XeF2 adsorbed on the clean AlN(10-10) surface (coverage 1.08 per nm², reacted: split into Xe (on Al) and 2 × F (on Al), 2 Xe-F bonds opened) was studied in ωB97M-V//r²SCAN+rVV10 (remark: not checked against measurements), where its reactive adsorption energy from the gas (negative if exothermic) equals -7.07 eV.